BePbF₆ [No. 11] | r2SCAN | mass of F₂ liberated in step 1 per unit mass of starting material 5.8 %
CrMgF₅ [No. 15] | r2SCAN+U | mass of F₂ liberated in step 1 per unit mass of starting material 33.3 %
PbF4 [I4/mmm] | r2SCAN | mass of F₂ liberated in step 1 per unit mass of starting material 6.7 %
Be2SnF8 [Pbam] | r2SCAN | mass of F₂ liberated in step 1 per unit mass of starting material 6.6 %